According to r2SCAN, OsScSi (space group Pnma, #62) has a magnetic moment of 0.00 μB per atom.
At the r2SCAN+rVV10 level, CuKSc2Te4 (space group Cmcm, #63) shows a magnetic moment of 0.00 μB per atom.
At the PBE level, orthorhombic FeMnP (space group Pnma, #62) shows a magnetic moment of 0.80 μB per atom.
At the r2SCAN+rVV10 level, CoNSr (space group Cmcm, #63) shows a magnetic moment of 0.00 μB per atom.
According to r2SCAN, O6Se2Si (space group Pa-3, #205) has a magnetic moment of 0.00 μB per atom.
At the r2SCAN level, epsilon-InNi (space group P6/mmm, #191) shows a magnetic moment of 0.00 μB per atom.
According to r2SCAN, AsSSeTi (space group P-3m1, #164) has a magnetic moment of 0.00 μB per atom.
At the PBE level, BaN3Th2 (space group P-3m1, #164) shows a magnetic moment of 0.00 μB per atom.
According to r2SCAN, delafossite CuGaO2 (space group R-3m, #166) has a magnetic moment of 0.00 μB per atom.
At the r2SCAN level, Co3Sc2Si5 (space group C2/c, #15) (remark: the magnetic order is undecided) shows a magnetic moment of 0.00 μB per atom.
At the r2SCAN+rVV10 level, I3SnTl (space group Cmcm, #63) shows a magnetic moment of 0.00 μB per atom.
According to HSE06+D3, CsSb4O6I (space group P6/mmm) has a magnetic moment of 0.00 μB per atom.
According to r2SCAN, InOCl (space group Pmmn) has a magnetic moment of 0.00 μB per atom.
According to r2SCAN, fluorite-type F2Mg has a magnetic moment of 0.00 μB per atom.
At the r2SCAN+rVV10 level, BaCd2I6 (space group Cmmm) shows a magnetic moment of 0.00 μB per atom.
According to r2SCAN, Nb2O12Sr3Ti2 (space group R3, #146) has a magnetic moment of 0.00 μB per atom.
At the r2SCAN level, SSiTi (space group P4/nmm, #129) shows a magnetic moment of 0.00 μB per atom.
At the HSE06+D3 level, In2MgO10Te2 (space group P4_2/mnm, #136) shows a magnetic moment of 0.00 μB per atom.
At the r2SCAN+rVV10 level, α-Cl4Th shows a magnetic moment of 0.00 μB per atom.
At the r2SCAN level, Pd2Si2Th (space group I4/mmm, #139) shows a magnetic moment of 0.00 μB per atom.
According to r2SCAN, Au (space group P6_3/mmc, #194) has a magnetic moment of 0.00 μB per atom.
According to r2SCAN+rVV10, Cl5In3Sn (space group Pc, #7) has a magnetic moment of 0.00 μB per atom.
According to r2SCAN, Ga4Nb5 (space group P6_3/mcm, #193) has a magnetic moment of 0.00 μB per atom.
At the r2SCAN level, PdSmZn (space group P-62m, #189) (remark: 4f moments left out) shows a magnetic moment of 0.00 μB per atom.